{"formula": "tetragonal KNa₂AsS₄", "sg": "I4̄2m", "case": "neutral arsenic-on-sodium antisite (As_Na), 32-atom cell", "xc": "HSE06", "calculated E_gap (HOMO-LUMO) [eV]": 1.489}
{"formula": "orthorhombic BaSn₂O₃", "sg": "Pnna", "case": "neutral tin vacancy defect (Vac_Sn), 24-atom cell", "xc": "LDA", "calculated E_gap (HOMO-LUMO) [eV]": 0.000}
{"formula": "rhombohedral Sr₂BiNbO₆", "sg": "R3", "case": "neutral oxygen interstitial (Oᵢ), 30-atom cell", "xc": "HSE06", "calculated E_gap (HOMO-LUMO) [eV]": 1.437}
{"formula": "trigonal Ga₂AlBP₄", "sg": "P3m1", "case": "neutral phosphorus-on-aluminum antisite (P_Al), 32-atom cell", "xc": "HSE06", "calculated E_gap (HOMO-LUMO) [eV]": 0.000}